{"compound": "Pt₂Ge₅", "space_group": "No. 15", "method": "DFT (r2SCAN)", "elastic constant (C11) [GPa]": 228, "elastic constant (C12) [GPa]": 57.4, "elastic constant (C13) [GPa]": 90.1, "elastic constant (C22) [GPa]": 265, "elastic constant (C23) [GPa]": 64.5, "elastic constant (C33) [GPa]": 196}
{"compound": "CrBr₂Cl", "space_group": "No. 12", "method": "r²SCAN+U+rVV10", "elastic constant (C44) [GPa]": 4.4, "elastic constant (C55) [GPa]": 6.1, "elastic constant (C66) [GPa]": 21.8, "elastic constant (C15) [GPa]": -0.1, "elastic constant (C25) [GPa]": -0.5, "elastic constant (C35) [GPa]": -0.5}
{"compound": "Ca₃C₃S", "space_group": "No. 8", "method": "DFT (r2SCAN)", "elastic constant (C11) [GPa]": 145, "elastic constant (C12) [GPa]": 31.3, "elastic constant (C13) [GPa]": 42.0, "elastic constant (C22) [GPa]": 147, "elastic constant (C23) [GPa]": 30.8, "elastic constant (C33) [GPa]": 67.2}
{"compound": "LaCu₂Sb₂O₄S₂", "space_group": "No. 139", "method": "r²SCAN+rVV10", "elastic constant (C11) [GPa]": 158, "elastic constant (C12) [GPa]": 70.9, "elastic constant (C13) [GPa]": 38.0, "elastic constant (C33) [GPa]": 97.7, "elastic constant (C44) [GPa]": 23.1, "elastic constant (C66) [GPa]": 70.1}